Fe$_{12}$O$_{13}$ (P-1)
functional: PBEsol+DMFT at 600 K with no U on the anions
remark: with a gap that is probably too wide
photon energy at α = 5 × 10⁴ cm⁻¹ for an insulator in DMFT: 3.5 eV
optical absorption coefficient α at λ = 633 nm (DMFT): 0.1 per μm
DMFT reflectance at 633 nm: 13 %
paramagnetic-phase gap from DMFT optics: 1.6 eV
DMFT solar absorptance of a 200 nm film: 6.3 %

calcite-type FeBO$_3$
functional: PBEsol+DMFT at 600 K with no U on the anions
photon energy at α = 5 × 10⁴ cm⁻¹ for an insulator in DMFT: 4.0 eV
optical absorption coefficient α at λ = 633 nm (DMFT): 0.0 per μm
DMFT reflectance at 633 nm: 9 %
paramagnetic-phase gap from DMFT optics: 3.7 eV
DMFT solar absorptance of a 200 nm film: 0.2 %

K2NiF4-type Sr$_2$MnO$_4$
functional: r2SCAN+DMFT at 600 K with no U on the anions
photon energy at α = 5 × 10⁴ cm⁻¹ for an insulator in DMFT: 1.9 eV
DMFT solar absorptance of an insulating film 200 nm thick: 43 %
optical absorption coefficient α at λ = 633 nm (DMFT): 5.9 per μm
DMFT reflectance at 633 nm: 22 %

beta-Fe$_2$O$_3$
functional: PBEsol+DMFT at 600 K with no U on the anions
photon energy at α = 5 × 10⁴ cm⁻¹ for an insulator in DMFT: 3.3 eV
optical absorption coefficient α at λ = 633 nm (DMFT): 0.0 per μm
DMFT reflectance at 633 nm: 11 %
paramagnetic-phase gap from DMFT optics: 3.1 eV
DMFT solar absorptance of an insulating film 200 nm thick: 4 %
lab value: band gap 1.9 eV (β)

CrO(PO$_4$) (P4/n)
functional: r2SCAN+DMFT at 600 K with no U on the anions
photon energy at α = 5 × 10⁴ cm⁻¹ for an insulator in DMFT: 2.7 eV
DMFT solar absorptance of an insulating film 200 nm thick: 38 %
optical absorption coefficient α at λ = 633 nm (DMFT): 3.1 per μm
DMFT reflectance at 633 nm: 15 %

V(PO4)(OH) (P-1)
functional: r2SCAN+DMFT at 600 K with no U on the anions
photon energy at α = 5 × 10⁴ cm⁻¹ for an insulator in DMFT: 2.8 eV
DMFT solar absorptance of an insulating film 200 nm thick: 24 %
optical absorption coefficient α at λ = 633 nm (DMFT): 0.7 per μm
DMFT reflectance at 633 nm: 14 %

NiSeO$_4$ (Cmcm)
functional: r2SCAN+DMFT at 600 K with no U on the anions
photon energy at α = 5 × 10⁴ cm⁻¹ for an insulator in DMFT: 4.0 eV
DMFT solar absorptance of a 200 nm film: 0.8 %
optical absorption coefficient α at λ = 633 nm (DMFT): 0.0 per μm
DMFT reflectance at 633 nm: 10 %
paramagnetic-phase gap from DMFT optics: 2.8 eV

La$_2$Fe$_2$Te$_5$ (Cmc2$_1$)
functional: r2SCAN+DMFT at 600 K with no U on the anions
remark: with a gap that is probably too wide
photon energy at α = 5 × 10⁴ cm⁻¹ for an insulator in DMFT: 1.2 eV
DMFT solar absorptance of an insulating film 200 nm thick: 75 %
optical absorption coefficient α at λ = 633 nm (DMFT): 13.5 per μm
DMFT reflectance at 633 nm: 34 %